α-cristobalite SiO2(101) slab bearing 4.9 single silanols (≡Si-OH) per square nanometer of surface, band of the Si-O stretch of OH bonded to Hf and Si (one mode per cell) at the reacting site before the step O-HfCl3* + tBuOH → O-HfCl2(OtBu)* + HCl (earlier: HfCl4 binds at O-H and loses Cl as HCl), slab model with a cell area of 1.6 nm² / rev-vdW-DF2 (remark: not checked against measurements; less sure, as it couples to atoms that were held) / absolute IR intensity A per cell (E-field perpendicular to the surface): 40 km/mol